unpassivated, adsorbate-free Ge(001) surface, 2×1, reaction BH3(g) → BH2* + H* (dissociative adsorption; BH2 goes to the Ge atom and H to the Ga atom) at the two atoms of one dimer (bare Ge and bare Ga), 2.56 nm² surface cell
functional: transition-state theory on r2SCAN+rVV10
remark: this method missed its lab check on barriers
log10 of the rate constant in s⁻¹ from the adsorbed state at 300 °C: 7.7
log10 of the rate constant in s⁻¹ from the adsorbed state at 400 °C: 8.5
log10 of the rate constant in s⁻¹ from the adsorbed state at 500 °C: 9.1